First-principles data

r²SCAN gives the EuNiSi₂ (110) surface (Cmcm) (outermost layer Eu, subsurface Si) a work function φ of 2.8 eV.

r²SCAN predicts that the (001) surface of Mo2Cr3C2 (C2/m) (ending in Cr over Mo) has a work function φ of 4.3 eV.

r²SCAN gives the (132) surface of Ba4SrAu3 (Cc) (ending in Ba3Sr0.5Au2 (out of Ba4SrAu3) over Ba4SrAu3) a work function φ of 2.4 eV.

r²SCAN predicts that the GeMgPt₅ (100) surface (P4/mmm) (outermost layer Pt₃Ge, subsurface MgPt₂) has a work function φ of 5.2 eV.

r²SCAN predicts that the rock-salt CTh (100) surface (Fm3̄m) (outermost layer CTh, subsurface CTh) has a work function φ of 2.9 eV.

r²SCAN+rVV10 predicts that the BaMnSb₂ (105) surface (I4/mmm) (outermost layer a half layer of Sb, subsurface Mn) has a work function φ of 3.4 eV.

r²SCAN gives the CNZr₂ (001) surface (P4/mmm) (outermost layer ZrC, subsurface ZrN) a work function φ of 3.2 eV.

r²SCAN predicts that the (100) surface of ScZr5N4 (C2/m) (ending in Zr2N over ScZrN2) has a work function φ of 3.3 eV.

r²SCAN gives the AuSn₃Sr₃ (201̄) surface (C2/m) (outermost layer Sr, subsurface Sr₂Sn) a work function φ of 2.5 eV.

r²SCAN predicts that the zinc-blende Sn₀.₅Ge₀.₅ (110) surface (outermost layer SnGe, subsurface SnGe) has a work function φ of 4.6 eV.

r²SCAN gives the B₄Ti₃W (012) surface (Pm) (outermost layer 2 B, subsurface TiW) a work function φ of 4.4 eV.

r²SCAN gives the C40 Si₂Ti (101̄0) surface (P6₂22) (outermost layer 2 Si, subsurface Si) a work function φ of 4.3 eV. When Si2Ti (Fddd) is measured, the work function is 4 eV (approximate mid-value of reported values).

r²SCAN predicts that the IrO₆RhSr₂ (010) surface (C2/m) (outermost layer IrO6RhSr2, subsurface IrO6RhSr2) has a work function φ of 3.6 eV.

r²SCAN predicts that the C₆TaTi₅ (010) surface (C2/m) (outermost layer Ti₂C₂, subsurface TiTaC₂) has a work function φ of 3.8 eV.

r²SCAN predicts that the Fe₆GaSi (001) surface (P4/mmm) (outermost layer FeGa, subsurface 2 Fe) has a work function φ of 3.8 eV.

r²SCAN predicts that the L21 Cu₂InLa (110) surface (outermost layer Cu2InLa, subsurface Cu2InLa) has a work function φ of 2.9 eV.